First-principles data

vdW-DF2 predicts that trimethyl(pyrrolidino)silane adsorbed on Ru(0001), with a full layer of H in fcc hollows (molecular adsorption, coverage 0.99 nm⁻²) (remark: not checked against measurements) has an adsorption energy E_ads (negative = exothermic) of -0.65 eV.
ωB97M-V//r²SCAN+rVV10 gives AlMe3 adsorbed on hydroxylated α-Al2O3(1-102), with 4.1 terminal OH and 4.1 bridging OH per nm² (coverage 0.82 per nm², intact) (remark: not checked against measurements; counts from the monomer, though the vapour can be largely dimers; at best metastable, as a reacted form is lower in r2SCAN+rVV10) an adsorption energy E_ads (negative = exothermic) of -1.88 eV.
r²SCAN+rVV10 predicts that BF3 adsorbate on non-crystalline InGaZnO4 with an areal density of 6.9 OH groups per nm² (molecular adsorption, coverage 0.86 nm⁻²) (remark: not checked against measurements; partly dissociated, with a bond stretched by over 18%; one small patch, and a learned potential made the glass; the surface is metastable, as it has a lower form; a bond of the surface opens) has an adsorption energy E_ads (negative = exothermic) of -1.90 eV.
r²SCAN+rVV10 predicts that TiF4 on clean Mo(110) (molecular adsorption, coverage 0.89 nm⁻²) (remark: this method missed its lab check) has an adsorption energy E_ads (negative = exothermic) of -2.10 eV.
r²SCAN+rVV10 gives HfF4 on the diamond (100) (2×1) reconstructed surface with each dimer atom capped by one H (molecular adsorption, coverage 0.99 nm⁻²) (remark: not checked against measurements) an adsorption energy E_ads (negative = exothermic) of -0.36 eV.
ωB97M-V//r²SCAN+rVV10 gives the SiH3(NiPr2)/amorphous SiO2 adsorption system, dried surface with strained, exposed silicon and 1.4 free OH per nm² (molecular adsorption, coverage 0.69 nm⁻²) (remark: the same calculation in r2SCAN+rVV10 missed its lab check; one small patch, and a learned potential made the glass; the surface is metastable, as it has a lower form; at best metastable, as a reacted form is lower in r2SCAN+rVV10) an adsorption energy E_ads (negative = exothermic) of -1.60 eV.
rev-vdW-DF2//r²SCAN+rVV10 predicts that aminated m-HfO2(001) (3.8 bridging NH2, 3.8 bridging OH per nm²) with adsorbed PH3 (molecular adsorption, coverage 0.95 nm⁻²) (remark: not checked against measurements; the surface is metastable, as it has a lower form) has an adsorption energy E_ads (negative = exothermic) of -0.41 eV.
rev-vdW-DF2 gives W(CO)6 adsorbed at the bare TiN(111) surface terminated by Ti atoms (molecular adsorption, coverage 1.08 nm⁻²) (remark: the same calculation in r2SCAN+rVV10 missed its lab check) an adsorption energy E_ads (negative = exothermic) of -9.66 eV.